First-principles data

At the r2SCAN+rVV10 level, atomic N adsorbed on amorphous Si2N2O with 1.7 NH2, 3.4 OH and 3.4 NH per nm² (coverage 0.85 per nm²) (remark: not checked against measurements; one small patch, and a learned potential made the glass; the surface is metastable, as it has a lower form; a bond of the surface opens) shows an adsorption energy (negative if bound) of -2.73 eV and an adsorption energy E_ads, with ½ E(N2) as the adsorbate reference of 2.06 eV.

According to GGA-PBEsol, a (111)-oriented SrTiO3/BaZrO3 perovskite superlattice (1 and 1 cation planes in turn, stress-free, space group P1, pseudocubic axes a ≤ b ≤ c) (remark: not checked against measurements; its symmetry isn't settled) has an a of 4.027 Å, a lattice parameter b of 4.027 Å, a c-axis lattice constant of 4.056 Å, a cell volume divided by the number of formula units of 65.76 Å^3 and a mean interoctahedral B–X–B bond angle of 171.2 deg.

According to LC-ωPBE-D3(BJ)/SMD//B3LYP-D4, the aqueous cleavage of the Ge-Si bond of Ge(OH)2-Si on an edge of a ten-atom cage cut from silicon and capped with H, as on a (100) face, with Si elsewhere (a cluster model of SiGe) by OH⁻ (3 further explicit waters, etchant at 1 mol/L, associative path) (remark: this method missed its lab check; the change with temperature is unreliable; ωB97M-V's barriers for Ge and SiGe are far above those from measured etch rates) has a log10 of the per-bond transition state theory rate in s⁻¹ at 80 °C in 1 M etchant of -1.1.

At the GGA-PBEsol level, substitutional W on the Al sublattice at the (211) twin boundary in θ-CuAl2 (one solute atom per 0.74 nm²) (remark: not checked against measurements) shows an E_seg at the most stable segregation site, relative to a substitutional site in bulk CuAl2 (negative if bound) of -0.79 eV.

According to rev-vdW-DF2//r2SCAN+rVV10, the etch step F2(g) → F (on a further Ge) + F (on its neighbour Ge and a further Ge), with the surface's Ge-Ge parted (the first reaction of F2 near the Si-Ge back bond of (*Ge)2SiF2; once the site has reacted with 1 F2) on Si0.5Ge0.5(100)-(2×1), with one F on each dimer atom (near the site: one Ge atom starts bonded to Si at 2.37, Ge at 2.43, Ge at 2.44, Ge at 2.44 Å, 1.22 nm² cell) (remark: not checked against measurements; one random arrangement of the alloy) has an E_ads before reaction (negative = bound) of -0.14 eV and a ΔE_rxn (separated reactants → product) of -4.48 eV.

According to r²SCAN, SiGe:Cd (F-43m, [Cd] = 1.5×10²¹ cm⁻³, 6.25% of the Ge sublattice) (ordered alloy, periodic array of neutral dopants, at the undoped r2SCAN lattice, no spin-orbit coupling) (remark: not checked against measurements) has a doping-induced shift of the lowest VBM-derived level of -0.756 eV, a lowest-sublevel spectral weight of the split valence band edge Ev of 23 %, a doping-induced shift of the second-lowest sublevel of the split valence band edge of 0.503 eV and a Bloch spectral weight of the second level of the split VBM in order of increasing energy of 73 %.

According to RPBE on rescaled r2SCAN geometries, a freestanding 1.13 nm (11-20) film of MoP in P-6m2 (7 atomic layers, with 5.6 H atoms/nm² adsorbed in an ordered layer on the top face) (remark: this method missed its lab check on elements' work functions) has an average work function of the top and bottom surfaces of 4.59 eV.

At the HSE06 on r2SCAN geometries level, an In atom (bonded to 5 O; 2.85 Å from the defect) at an O vacancy (charge 0; the missing O was bonded to 1 In and 2 Ga; nearest metals Ga at 1.6 Å, Ga at 1.6 Å, In at 2.9 Å, Ga at 3.1 Å and Zn at 3.1 Å) in a-InGaZnO (In:Ga:Zn = 1:2:1) (remark: such values missed their lab check, which had only other elements; a learned potential made the glass) shows a C_Q(¹¹⁵In) of 378 MHz.

At the HSE level, N_O-H complex near the a-HfO2/a-InGaZn4O7 interface (6.7 Å into the amorphous InGaZn4O7 from interface 1) (remark: one site in one model; one charge is only metastable; the glass itself may hold the carrier; the passivant doesn't stay bonded at the defect; includes a wider rearrangement of the stack; an unsure charge correction; its depth differs with its charge; this method missed its lab check) shows a +5/+4 trap level above the valence band edge of amorphous InGaZn4O7 of 3.14 eV.

According to r2SCAN+rVV10, the band of the rock of CH3 bonded to Si and W (mixed with the rock of CH3 bonded to Si; the higher in wavenumber of 2 such; one mode per cell) at the reacting site after the step SiMe3(NMe2) → SiMe3* + NMe2* on bare tungsten (110) substrate (1.1 nm² cell) (remark: such values missed their lab check in r2SCAN+rVV10; the product may have lower forms) has a wave number (harmonic) of 845 1/cm and a harmonic vibrational frequency upon H-to-D isotopic substitution of 682 1/cm.

According to HISS, vacant O site near the boundary between non-crystalline La2O3 and non-crystalline HfO2 (0.5 Å into the amorphous HfO2 from interface 1, at a site bonded to 2 Hf + 2 La) (remark: one site in one model; a lower structure may be missing; the same calculation in HSE06 missed its lab check) has a +2/+1 trap level above the valence band edge of amorphous La2O3 of 4.07 eV.

At the DD-PBE0 on HSE06 geometries level, Mg on B's site next to Mg on B's site in h-BN in P63/mmc (at the measured lattice, charge -1, spin 1/2, about C1 symmetry, nucleus: N with 3 B at 1.42 to 1.47 Å, 2.45 Å from the atom with the most spin) (remark: this charge is never the stable one) shows a ¹⁴N isotropic hyperfine coupling constant of 9.50 MHz, a ¹⁴N anisotropic hyperfine constant b (A∥ = a + 2b) of 2.04 MHz, a CQ(¹⁴N) of 0.44 MHz and a Voronoi atomic spin population ρ of 0.029 electrons.

At the r2SCAN on r2SCAN+rVV10 geometries level, one Kr atom in glassy Nb2O5 (at one cell's bottleneck, centred 1.54 Å from the nearest atom of the undisturbed glass, closest contact Kr to O 2.62 Å) (remark: not checked against measurements; a learned potential made the glass; bonds of the glass change; the gas only turns or shifts at the saddle) shows a bottleneck energy of the easiest permeation path through the glass, relative to the permeant in vacuum of 3.14 eV and an ETS − E_min for diffusion (TS: highest point of the easiest path through the glass, min: lowest-energy site) of 2.92 eV.

At the HSE06 + one-dimensional multiphonon theory level, an Ir(In) center in c-In2O3 (on the In site with 6 O neighbours at a mean 2.18 Å, net spin 2 μB at charge +2 and 1 μB at charge +1) (remark: from an extrapolated curve; other routes probably dominate; such values missed their lab check badly, and real capture can be far faster) shows an electron capture cross-section σn at room temperature via direct multiphonon emission, defect charge q = +2 before capture of 1.4e-15 cm², an electron capture cross-section σn at 150 K via direct multiphonon emission, defect charge q = +2 before capture of 1.4e-15 cm², an electron capture cross-section σn at 450 K via direct multiphonon emission, defect charge q = +2 before capture of 1.7e-15 cm², a Cn (300 K, direct multiphonon capture, defect charge q = +2 before capture) of 3.5e-08 cm³/s and an Eσ for electron capture near 300 K, initial charge state q = +2 of 0.01 eV.

At the r2SCAN on HSE06 geometries level, a Tc(Sn) center in rutile SnO2 (charge +1, spin 1, about C2h symmetry, nucleus: Tc with 6 O at 1.94 to 1.99 Å, part of the defect and with the most spin) shows a Voronoi atomic spin population ρ of 1.579 electrons.

At the G0W0@ωB97X-D3(BJ)//ωB97X-D3(BJ) level, gaseous AlMe2(CH2SiMe3) (name: dimethyl(trimethylsilylmethyl)aluminium) shows an EB of occupied level 1 (numbered from the HOMO, degenerate levels grouped) of 9.4 eV.